formula & symmetry & system & functional & result \\
\hline
silver zinc indium telluride (AgZn2InTe4) & I-42m & V(Ag)[0] & r2SCAN+rVV10 with the RPA's correction & energy of a vacancy of Ag with the RPA's correction 0.82 eV \\
Cs3IO5 & Cmcm & (221) face & r2SCAN & surface energy 0.29 J/m2 \\